Simulation summary

Crystal	Case	Theory	Remark	Result
gas-phase abstraction Mo(PhMe)2 + CH3 → Mo(cyclo[C(CH2)CHCHCHCHCH])(PhMe) + CH4	-	PBE0-D3(BJ)//ωB97X-D3(BJ)	the same calculation in ωB97M-V missed its lab check on activation energies	activation enthalpy at 298 K (from separated reactants, doublet path) 34.9 kJ/mol
ZrCl3 + GeH3Cl abstraction channel of the gas-phase ZrCl4 + GeH3 reaction	-	r²SCAN-D4//ωB97X-D3(BJ)	the same calculation in ωB97M-V missed its lab check on activation energies; the saddle lies below the separated products	activation enthalpy at 298 K (from separated reactants, doublet path) 50.0 kJ/mol
gas-phase ligand exchange between W(CH3)6 and SiH2Cl2 to form W(CH3)5Cl and SiH2ClCH3	-	ωB97M-V//ωB97X-D3(BJ)	not checked against measurements	activation enthalpy at 298 K (from separated reactants, singlet path) 129.7 kJ/mol
the gas-phase ligand exchange W((CH3)3CN)2(N(CH3)2)2 + SiH2Cl2 → W((CH3)3CN)2(N(CH3)2)Cl + SiH2ClN(CH3)2	-	r²SCAN-D4//ωB97X-D3(BJ)	not checked against measurements	activation enthalpy at 298 K (from separated reactants, singlet path) 8.8 kJ/mol
the gas-phase abstraction Zn(CH3)2 + NH2 → Zn(CH2)(CH3) + NH3	-	CCSD(T)//ωB97X-D3(BJ)	the same calculation in ωB97M-V missed its lab check on activation energies; its basis overbinds saddles with such heavy atoms, so the barrier is probably too low	activation enthalpy at 298 K (from separated reactants, doublet path) 32.2 kJ/mol
RuCl2(CO)3 + HCOOH → Ru(HCOO)Cl(CO)3 + HCl (gas-phase protonolysis)	-	ωB97M-V//ωB97X-D3(BJ)	this method missed its lab check on activation energies	activation enthalpy at 298 K (from separated reactants, singlet path) -42.6 kJ/mol
gas-phase addition WOF4 + SiH3N(CH3)2 → W(N(CH3)2)(SiH3O)F4	-	PBE0-D3(BJ)//ωB97X-D3(BJ)	not checked against measurements	activation enthalpy at 298 K (from separated reactants, singlet path) 18.8 kJ/mol
gas-phase reaction between MoO2Br2 and HBr yielding the addition product MoO(OH)Br3	-	PBE0-D3(BJ)//ωB97X-D3(BJ)	not checked against measurements; part of the path wasn't followed, so the barrier may be higher	activation enthalpy at 298 K (from separated reactants, singlet path) 43.3 kJ/mol
gas-phase ligand exchange between NbH3Cl2 and SiH4 to form NbH4Cl and SiH3Cl	-	CCSD(T)//ωB97X-D3(BJ)	not checked against measurements; the saddle lies below the separated products; its basis overbinds saddles with such heavy atoms, so the barrier is probably too low	activation enthalpy at 298 K (from separated reactants, singlet path) 69.6 kJ/mol
the gas-phase insertion GeH4 + SiF2 → GeH3SiHF2	-	PBE0-D3(BJ)//ωB97X-D3(BJ)	the same calculation in ωB97M-V missed its lab check on activation energies	activation enthalpy at 298 K (from separated reactants, singlet path) 106.6 kJ/mol
SiCl(CH3)3 + CH3SH → SiCl(CH3)2(SCH3) + CH4 (gas-phase protonolysis)	-	PW6B95-D3(BJ)//ωB97X-D3(BJ)	the same calculation in ωB97M-V missed its lab check on activation energies	activation enthalpy at 298 K (from separated reactants, singlet path) 203.4 kJ/mol
CH4 oxidative addition at Ir(Me-amd)(CO)2 forming IrH(Me-amd)(CH3)(CO)2 in the gas phase	Me-amd: N,N'-dimethylacetamidinate	PW6B95-D3(BJ)//ωB97X-D3(BJ)	the same calculation in ωB97M-V missed its lab check on activation energies	activation enthalpy at 298 K (from separated reactants, singlet path) 160.3 kJ/mol
the gas-phase protolysis Si(CH3)4 + CH3SH → Si(CH3)3(SCH3) + CH4	-	r²SCAN-D4//ωB97X-D3(BJ)	the same calculation in ωB97M-V missed its lab check on activation energies	activation enthalpy at 298 K (from separated reactants, singlet path) 202.9 kJ/mol
WOF3 + SiCl3F abstraction channel of the gas-phase WOF4 + SiCl3 reaction	-	ωB97M-V//ωB97X-D3(BJ)	this method missed its lab check on activation energies; strong spin-orbit coupling is left out	activation enthalpy at 298 K (from separated reactants, doublet path) 24.2 kJ/mol
GeCl4 + HN(CH3)2 → GeCl3N(CH3)2 + HCl (gas-phase protonolysis)	-	r²SCAN-D4//ωB97X-D3(BJ)	the same calculation in ωB97M-V missed its lab check on activation energies; the saddle lies below the separated products	activation enthalpy at 298 K (from separated reactants, singlet path) 15.2 kJ/mol
gas-phase ligand exchange between MoBr4 and SiH2I2 to form MoBr3I and SiH2BrI	-	PBE0-D3(BJ)//ωB97X-D3(BJ)	not checked against measurements	activation enthalpy at 298 K (from separated reactants, triplet path) 52.0 kJ/mol
bimolecular gas-phase O-transfer step from Co(CH2CHCH2)(CO)2 + N2O to CoO(CH2CHCH2)(CO)2 + N2	-	ωB97M-V//ωB97X-D3(BJ) (ωB97X-V for some structures)	this method missed its lab check on activation energies; spin-contaminated; a far lower saddle may exist	activation enthalpy at 298 K (from separated reactants, singlet path) 97.7 kJ/mol
the gas-phase oxidative addition Mo(C6H6)(CO)2 + H2O → MoH(C6H6)(OH)(CO)2	-	ωB97M-V//ωB97X-D3(BJ)	this method missed its lab check on activation energies	activation enthalpy at 298 K (from separated reactants, singlet path) 40.3 kJ/mol
SiF3 + GeH3F abstraction channel of the gas-phase SiF4 + GeH3 reaction	-	PBE0-D3(BJ)//ωB97X-D3(BJ)	the same calculation in ωB97M-V missed its lab check on activation energies	activation enthalpy at 298 K (from separated reactants, doublet path) 147.7 kJ/mol
W(NH2)Cl5 + NH3 → W(NH2)2Cl4 + HCl (gas-phase protonolysis)	-	CCSD(T)//ωB97X-D3(BJ)	the same calculation in ωB97M-V missed its lab check on activation energies; its basis overbinds saddles with such heavy atoms, so the barrier is probably too low	activation enthalpy at 298 K (from separated reactants, singlet path) 35.8 kJ/mol
gas-phase ligand exchange via proton transfer Al(CH3)2Cl + CH3CH(CH3)OH → Al(CH3CH(CH3)O)(CH3)Cl + CH4	-	PW6B95-D3(BJ)//ωB97X-D3(BJ)	the same calculation in ωB97M-V missed its lab check on activation energies	activation enthalpy at 298 K (from separated reactants, singlet path) -26.3 kJ/mol
reaction of Ir(EtCp)(CO)2 with NH2 in the gas phase to form Ir(cyclo[C(CHCH3)CHCHCHCH])(CO)2 + NH3	-	r²SCAN-D4//ωB97X-D3(BJ)	the same calculation in ωB97M-V missed its lab check on activation energies	activation enthalpy at 298 K (from separated reactants, doublet path) -6.0 kJ/mol
MoCl3F3 + HCl → MoCl4F2 + HF (gas-phase protonolysis)	-	r²SCAN-D4//ωB97X-D3(BJ)	the same calculation in ωB97M-V missed its lab check on activation energies	activation enthalpy at 298 K (from separated reactants, singlet path) 68.9 kJ/mol
the gas-phase protolysis SiCl(CH3)2(OH) + H2O → SiCl(CH3)(OH)2 + CH4	-	CCSD(T)//ωB97X-D3(BJ)	the same calculation in ωB97M-V missed its lab check on activation energies	activation enthalpy at 298 K (from separated reactants, singlet path) 170.0 kJ/mol